Calculated properties

| formula | space group | system | method | remark | result |
|---|---|---|---|---|---|
| gaseous Mo(C4H6)(CO)4 | - | name: (butadiene)tetracarbonylmolybdenum | G0W0@ωB97X-D3(BJ)//ωB97X-D3(BJ) | not checked against measurements | E$_{B}$ of occupied level 7 (numbered from the HOMO, degenerate levels grouped) 13.6 eV; E$_{B}$ of occupied level 8 (numbered from the HOMO, degenerate levels grouped) 14.2 eV; E$_{B}$ of occupied level 9 (numbered from the HOMO, degenerate levels grouped) 14.3 eV; E$_{B}$ of occupied level 10 (numbered from the HOMO, degenerate levels grouped) 14.7 eV; E$_{B}$ of occupied level 11 (numbered from the HOMO, degenerate levels grouped) 15.2 eV; E$_{B}$ of occupied level 12 (numbered from the HOMO, degenerate levels grouped) 15.3 eV |
| m-Hf$_{0.5}$Zr$_{0.5}$O$_{2}$ (010) slab in vacuum (P21/c, 5 cation layers) | - | Hf and Zr in alternate planes, bare | r2SCAN+rVV10 | not checked against measurements | interlayer separation Δz between cation planes 1 and 2 (plane 1 at the surface, two-face average) 2.390 angstrom; interlayer separation Δz between cation planes 2 and 3 (plane 1 at the surface, two-face average) 2.627 angstrom |
| C | Fd-3m | As on C's site next to interstitial C, charge 0, spin 1/2, about Cs symmetry, nucleus: As with 5 C at 1.79 to 2.01 Å, part of the defect, 2.41 Å from the atom with the most spin | DFT-HSE06 | its atoms moved far from the named sites; the isotropic part lacks core polarization; in a test radical the isotropic part was over 25% off the all-electron value | arsenic-75 hyperfine tensor eigenvalue with the smallest absolute value 2.72 MHz; intermediate-magnitude principal value of the ⁷⁵As hyperfine tensor 3.35 MHz; ⁷⁵As hyperfine principal component A$_{zz}$ (largest in magnitude) 5.35 MHz |
| loss of one H⁺ and 2 H$_{2}$O from [Sc(C$_{6}$H$_{5}$O$_{2}$)(H$_{2}$O)$_{6}$]²⁺ to give [Sc(C$_{6}$H$_{4}$O$_{2}$)(H$_{2}$O)$_{4}$]⁺ in aqueous solution | - | ligand, in any protonation state: catecholate | r2SCAN-D4/SMD//B3LYP-D4 with no outer waters and a literature proton hydration energy | the same calculation in ωB97M-V/SMD missed its lab check; the method's mean absolute error on like measurements is 4.0 log units | acid ionization constant (pK_a) at 25 °C -2.7 |
| sinoite (Si$_{2}$N$_{2}$O) | - | C incorporated on the N sublattice adjacent to C incorporated on the N sublattice, charge 0, spin 1, about C1 symmetry, nucleus: Si with 1 O at 1.63 Å, 2 N at 1.72 to 1.73 Å and 1 C at 1.81 Å, 1.81 Å from the atom with the most spin | r2SCAN on HSE06 geometries | - | integrated spin magnetization in the atom's Voronoi volume 0.013 electrons |
| NH$_{2}$NH on Ir(211) in the presence of preadsorbed acac (1.6 ligands/nm²) | - | 1.82 nm² cell, acac: acetylacetonate | r2SCAN+rVV10//rev-vdW-DF2 | the same calculation in rev-vdW-DF2 missed its lab check on clean surfaces; the layer rearranges into a higher form than its reference, and a lower one may exist; the layer has a lower arrangement that the search missed; the search may have missed a lower arrangement of the layer | formation energy (reference species: NH$_{3}$(g), H$_{2}$(g)) 0.27 eV |
| Ge(110), with one F on each top Ge atom | - | etch step (*Ge)(*GeF)2GeF + F(g) → (*GeF)2GeF2 + *Ge• (F• breaking the Ge-Ge back bond), 1.36 nm² cell | r2SCAN+rVV10 | - | d_Ge-F (new bond, product) 1.71 angstrom |
| rhombohedral LaAlO3 | R-3c | N on O's site next to a vacancy of O, in its lowest form at each charge | DFT-r2SCAN | its two charges lie on unlike sites or axes; not checked against measurements | (+1/0) charge transition level above the VBM 2.96 eV |